Simulation summary

Calculations on LaCuPdO₄ in C2/c, monoclinic with GGA-PBE yield a mass density of 6.92 g/cm3, an E_hull (compound itself excluded from the hull) of -14 meV atom⁻¹, an E_coh of 5.04 eV/atom and a Fermi-level density of states of 0.30 per eV per atom.